When wurtzite AlSb is calculated with r²SCAN, the ρ is 4.179 g cm⁻³, the mean NN distance is 2.675 Å, the lattice parameter along the a axis is 4.359 Å, the lattice constant c is 7.184 Å and the shortest Al nearest-neighbor distance is 2.675 Å. Measurements on AlSb (sphalerite, F-43m) find a density of 4.218 g/cm³.
When InAlSe2 (space group Cm) (-1% uniaxial strain along [100]) is calculated with PBE+D3(BJ), the lattice parameter along the a axis is 11.25 Å, the lattice parameter b is 3.943 Å, the lattice constant c is 13.85 Å, the ρ is 5.175 g cm⁻³, the mean NN distance is 2.559 Å and the distance from indium to the closest atom in its first coordination shell is 2.658 Å.
When the titanium chromium oxide TiCrO4 (space group Pmn21, No. 31) (sheared by +2.25% between the [010] and [001] axes) is calculated with r²SCAN, the total magnetic moment per atom is 0.33 μB/atom.
When AgAuO (space group Cmme) is calculated with PBE, the average electron effective mass is 0.43 m_e.